DFT results

compound; system; theory; remark; quadrupole coupling C_Q of ¹¹⁵In [MHz]; field-gradient asymmetry η
low-density non-crystalline InGaZnO₄ (mass density 4.75 g/cm³); "In atom (bonded to 6 O; 2.72 Å from the defect) at interstitial H (charge +1; as a hydroxyl; nearest metals Ga at 2.4 Å, In at 2.7 Å, Ga at 3.3 Å, Zn at 3.5 Å and Ga at 3.7 Å)"; r2SCAN; "such values missed their lab check, which had only other elements; a learned potential made the glass"; -236; 0.29